Computed values

With HSE, we obtain for Cu4Al3GaGe4 (I4mm, tetragonal) a volume of 15.8 Å³ per atom.